hydroxylated α-cristobalite SiO2(101) (single silanols, 4.9 OH/nm²), band of the bend of CH bonded to two C and Hf (the 4th highest in wavenumber of 5 such; 2 modes per cell) at the reacting site after the step O-Hf(C5H5)(NMe2)(OH)* + H2O → O-Hf(C5H5)(OH)2* + HNMe2 (earlier: HfCp(NMe2)3 binds at O-H and loses NMe2 as HNMe2, then H2O replaces the grafted group's NMe2 with OH, releasing HNMe2), 1.6 nm² cell / PBEsol (remark: not checked against measurements; the product may have lower forms) / infrared intensity (per cell, field normal to the surface): 0.2 km/mol